First-principles data

compound & symmetry & system & functional & remark & result \\
\hline
Hg$_{2}$Sn$_{2}$S$_{3}$Te & P4mm & - & HSE06 & - & density of states within about 0.2 eV of the Fermi level 0.230 states/eV per atom \\
VPd6Au2 & C2/m & +4.5% shear strain between [001] and [010] & r2SCAN & - & density of states within about 0.2 eV of the Fermi level 0.788 states/eV per atom; spin polarisation near the Fermi level 34.10 %; largest spin moment on one atom 1.910 μB; energy relative to the unstrained cell 7.864 meV/atom; shear stress 3.632 GPa \\
CdAg$_{5}$Zn$_{2}$ & I4/mmm & - & PBEsol & doubtful: the k-mesh, or the interpolation on it, may be too coarse & density of states within about 0.2 eV of the Fermi level 0.296 states/eV per atom \\
LaCuO3 & Pm-3m & - & WC & - & density of states within about 0.2 eV of the Fermi level 0.225 states/eV per atom \\
Mg$_{3}$Cu$_{4}$Al & I4/mmm & - & r2SCAN & - & density of states within about 0.2 eV of the Fermi level 0.227 states/eV per atom \\
CrCu$_{3}$ & Pm$\bar{3}$m & - & PBEsol & not the ground state & density of states within about 0.2 eV of the Fermi level 0.620 states/eV per atom; mean Fermi velocity 3.988 10⁵ m/s; spin polarisation near the Fermi level 1.15 %; shear modulus (Hill average) 53.16 GPa; Young's modulus (Hill average) 142.1 GPa; elastic constant C11 184.1 GPa \\
NiSi$_{2}$P$_{3}$ & Imm2 & -1.5% uniaxial strain along [001] & vdW-DF-C09 & - & density of states within about 0.2 eV of the Fermi level 0.246 states/eV per atom \\
1T-palladium diselenide & - & +3.6% shear strain between [0001] and [1-100] & WC & - & density of states within about 0.2 eV of the Fermi level 0.412 states/eV per atom; mean Fermi velocity 5.137 10⁵ m/s \\
TaNb$_{3}$C$_{2}$N$_{2}$ & P3m1 & - & r2SCAN+rVV10 & - & density of states within about 0.2 eV of the Fermi level 0.487 states/eV per atom \\
AlAg$_{3}$ & Pm$\bar{3}$m & - & r2SCAN+SOC & - & density of states within about 0.2 eV of the Fermi level 0.281 states/eV per atom \\
RbTlZn$_{2}$Bi$_{2}$ & P$\bar{3}$m1 & - & WC & - & density of states within about 0.2 eV of the Fermi level 0.102 states/eV per atom \\
Co$_{2}$Cu$_{3}$Pt$_{3}$ & Pm & - & LDA & - & density of states within about 0.2 eV of the Fermi level 0.949 states/eV per atom; spin polarisation near the Fermi level -55.01 %; largest spin moment on one atom 1.743 μB \\